Computed values

## SrIr2Si2 (space group I4/mmm, no. 139)
PET-OMAD-S (machine-learned potential) results
formation energy from the elements: -0.89 eV per atom

## MnFeGa (space group Pnma, no. 62)
N12 results
remark: doubtful: it includes the strain energy of another functional's geometry
formation energy from the elements: -0.16 eV per atom

## TlFeH6 (space group R-3, no. 148)
DFT (LDA) results
remark: not the ground state; doubtful: it includes the strain energy of another functional's geometry
formation energy from the elements: 0.36 eV per atom

## MnFeCo20Ni2 (space group Amm2, no. 38)
DFT-PBEsol results
remark: doubtful
formation energy from the elements: 0.01 eV per atom

## Sr3In3Ge2TaO14 (space group P321, no. 150)
WC results
remark: doubtful: it includes the strain energy of another functional's geometry
formation energy from the elements: -2.30 eV per atom

## AcRuCoO6 (space group P-31c, no. 163)
DFT-PBEsol results
formation energy from the elements: -1.78 eV per atom

## Ag3Ru4 (space group R-3m, no. 166)
DFT-r2SCAN results
remark: doubtful: it includes the strain energy of another functional's geometry
formation energy from the elements: 0.28 eV per atom

## Ti3SiB (space group Cmcm, no. 63)
optPBE-vdW results
formation energy from the elements: -0.57 eV per atom

## Co4ZnGa3 (space group R-3m, no. 166)
PET-OMat-S (machine-learned potential) results
formation energy from the elements: -0.23 eV per atom

## strontium hexafluorozirconate (SrZrF6) (space group R-3, no. 148)
GAM results
formation energy from the elements: -3.81 eV per atom

## HfAgZn2 (space group Fm-3m, no. 225)
DFT-r2SCAN results
formation energy from the elements: -0.07 eV per atom

## Ba2OSe (space group P4/nmm, no. 129)
LAK results
remark: doubtful: it includes the strain energy of another functional's geometry
formation energy from the elements: -2.52 eV per atom

## Ta3Cr4 (space group I4/mmm, no. 139)
MACE-MPA-0 (machine-learned potential) results
formation energy from the elements: 0.01 eV per atom

## Co4NiPt3 (space group Cm)
DFT-r2SCAN results
remark: doubtful: it includes the strain energy of another functional's geometry
formation energy from the elements: -0.08 eV per atom

## molybdenum hemicarbide (Mo2C) (space group P-31m, no. 162)
SevenNet-l3i5 (machine-learned potential) results
formation energy from the elements: -0.19 eV per atom
experiment: Mo2C (β, hexagonal, P63/mmc): formation enthalpy -46 kJ/mol (298 K)

## Fe4As5O13 (space group P-1)
vdW-DF2 results
remark: not the ground state; doubtful: it includes the strain energy of another functional's geometry
formation energy from the elements: -1.33 eV per atom

## Co4Au (space group I4/m, no. 87), FM
DFT (LDA) results
formation energy from the elements: 0.14 eV per atom

## LiBrF6 (space group R-3m, no. 166)
PET-MAD-S 1.6 (machine-learned potential) results
formation energy from the elements: -1.45 eV per atom

## Sc4RhPd2Ga (space group R-3m, no. 166)
DFT-PBEsol results
formation energy from the elements: -0.85 eV per atom

## AuSn2Bi (space group R-3m, no. 166)
WC results
remark: doubtful: it includes the strain energy of another functional's geometry
formation energy from the elements: 0.01 eV per atom

## C2H6Br5SeTa (space group Cmc21)
MS1 results
remark: doubtful: it includes the strain energy of another functional's geometry
formation energy from the elements: -0.53 eV per atom

## In6GaBi (space group P4/mmm, no. 123)
DFT-PBEsol results
formation energy from the elements: 0.02 eV per atom

## ReCr5 (space group Cmmm, no. 65)
SevenNet-l3i5 (machine-learned potential) results
formation energy from the elements: -0.01 eV per atom

## Pb3ZnS4 (space group Pmm2, no. 25)
MS0 results
remark: doubtful: it includes the strain energy of another functional's geometry
formation energy from the elements: -0.46 eV per atom

## WCoNi6 (space group Fmmm, no. 69)
PET-OMat-S (machine-learned potential) results
formation energy from the elements: -0.02 eV per atom

## C7H4Br2S (space group P21/m)
r2SCAN+rVV10 results
formation energy from the elements: 0.09 eV per atom

## Sr6SnSiNF (space group F-43m, no. 216)
DFT-r2SCAN results
formation energy from the elements: -1.22 eV per atom

## ScHSSe (space group Cmc21)
DFT (LDA) results
remark: doubtful: it includes the strain energy of another functional's geometry
formation energy from the elements: -1.22 eV per atom

## La4WAs2Te (space group P2/m, no. 10)
r2SCAN+SOC results
formation energy from the elements: -0.84 eV per atom

## Mo2SnSi (space group R3m)
DFT-r2SCAN results
formation energy from the elements: 0.28 eV per atom

## MnCr3Te4 (space group P-42m, no. 111)
DFT-PBEsol results
formation energy from the elements: 0.20 eV per atom

## CoPtNi2 (space group P4/mmm, no. 123)
DFT (LDA) results
remark: doubtful: it includes the strain energy of another functional's geometry
formation energy from the elements: -0.03 eV per atom